Simulation summary

Calculations on an O atom (neighbours Ga at 1.84 Å (which has 3 O), Zn at 1.95 Å (4 O), In at 2.16 Å (6 O); 3.06 Å from the defect) at an O vacancy (charge 0; the missing O was bonded to 1 In, 2 Ga and 1 Zn; nearest metals Ga at 1.7 Å, Zn at 1.8 Å, In at 2.4 Å, Ga at 2.5 Å and Ga at 3.4 Å) in amorphous InGaZnO4 of low density (5.53 g/cm³) (1 eV broadening, energy scale calibrated to ZnO's measured peak) with r2SCAN with a full core hole (remark: such values missed their lab check; a learned potential made the glass) yield an oxygen K-edge photoabsorption onset (defined by σ reaching 0.25 Mb) of 531.32 eV, an O K-edge absorption centroid position in the 528–548 eV window of 538.93 eV, an O K-edge XANES peak energy (peak 1 of 4) of 532.8 eV, an O K-edge XAS peak position (peak 2 of 4) of 535.9 eV, a hν at O K-edge XAS peak 3 of 4 of 537.3 eV and an O K-edge XAS peak position (4th of 4 peaks) of 541.9 eV.

Calculations on an O atom (neighbours In at 2.05 Å (which has 5 O), Ga at 2.07 Å (5 O), In at 2.24 Å (6 O), In at 2.31 Å (5 O)) in a-InGaZnO (In:Ga:Zn = 2:1:1) (quenched sample no. 1, free of defects, convolved with a 1 eV broadening function, energies calibrated on the observed peak of ZnO) with LAK with a full core hole on r2SCAN geometries (remark: such values missed their lab check; a learned potential made the glass) yield an oxygen K-edge photoabsorption onset (defined by σ reaching 0.25 Mb) of 531.24 eV, an O K-edge absorption centroid position in the 528–548 eV window of 538.47 eV, an O K-edge XANES peak energy (peak 1 of 3) of 533.8 eV, an O K-edge XAS peak position (peak 2 of 3) of 540.6 eV and a hν at O K-edge XAS peak 3 of 3 of 546.5 eV.

With r2SCAN with a full core hole, we obtain for an O atom (of a hydroxyl; neighbours Zn at 2.03 Å (which has 4 O), In at 2.36 Å (6 O), In at 2.39 Å (6 O); H at 0.969 Å; 0.97 Å from the defect) at interstitial H (charge +1; as a hydroxyl; nearest metals Zn at 2.4 Å, In at 2.7 Å, Ga at 2.8 Å, In at 2.8 Å and Zn at 3.0 Å) in a-InGaZnO (In:Ga:Zn = 5:1:3) (1 eV broadening applied, energy calibrant: measured ZnO peak) (remark: such values missed their lab check; a learned potential made the glass) an oxygen K-edge photoabsorption onset (defined by σ reaching 0.25 Mb) of 533.30 eV, an O K-edge absorption centroid position in the 528–548 eV window of 538.85 eV, an O K-edge XANES peak energy (peak 1 of 2) of 535.4 eV and an O K-edge XAS peak position (peak 2 of 2) of 539.8 eV.

Calculations on an O atom (of a hydroxyl; neighbours Ga at 1.90 Å (which has 4 O), Ga at 1.97 Å (5 O); H at 0.971 Å; 0.97 Å from the defect) at interstitial H (charge +1; as a hydroxyl; nearest metals Ga at 2.4 Å, Ga at 2.4 Å, Zn at 2.4 Å, Ga at 2.7 Å and Zn at 2.8 Å) in a-InGaZnO (In:Ga:Zn = 1:2:1) (1 eV broadening applied, energy calibrant: measured ZnO peak) with r2SCAN with a full core hole (remark: such values missed their lab check; a learned potential made the glass) yield an oxygen K-edge photoabsorption onset (defined by σ reaching 0.25 Mb) of 534.32 eV, an O K-edge absorption centroid position in the 528–548 eV window of 539.40 eV and a photon energy hν of the single maximum in the O K-edge photoabsorption cross-section of 536.4 eV.

With r2SCAN with half a core hole, we obtain for an O atom (neighbours Ga at 1.86 Å (which has 5 O), Zn at 1.94 Å (4 O), Ga at 2.00 Å (5 O), Zn at 2.08 Å (4 O)) in a-InGaZnO (In:Ga:Zn = 3:1:2) (quenched sample no. 2, free of defects, convolved with a 1 eV broadening function, energies calibrated on the observed peak of ZnO) (remark: such values missed their lab check; a learned potential made the glass) an oxygen K-edge photoabsorption onset (defined by σ reaching 0.25 Mb) of 533.14 eV, an O K-edge absorption centroid position in the 528–548 eV window of 539.39 eV, an O K-edge XANES peak energy (peak 1 of 3) of 535.0 eV, an O K-edge XAS peak position (peak 2 of 3) of 539.8 eV and a hν at O K-edge XAS peak 3 of 3 of 545.8 eV.

With r2SCAN with half a core hole, we obtain for an O atom (neighbours Ga at 1.96 Å (which has 4 O), Zn at 2.01 Å (4 O), In at 2.05 Å (4 O); 1.81 Å from the defect) at an O vacancy (charge +2; the missing O was bonded to 3 In and 1 Ga; nearest metals Ga at 1.6 Å, In at 2.1 Å, In at 2.5 Å, In at 2.8 Å and In at 3.3 Å) in a-InGaZnO (In:Ga:Zn = 4:1:1) (1 eV broadening applied, energy calibrant: measured ZnO peak) (remark: such values missed their lab check; a learned potential made the glass) an oxygen K-edge photoabsorption onset (defined by σ reaching 0.25 Mb) of 531.15 eV, an O K-edge absorption centroid position in the 528–548 eV window of 538.68 eV, an O K-edge XANES peak energy (peak 1 of 4) of 534.8 eV, an O K-edge XAS peak position (peak 2 of 4) of 538.4 eV, a hν at O K-edge XAS peak 3 of 4 of 542.2 eV and an O K-edge XAS peak position (4th of 4 peaks) of 545.9 eV.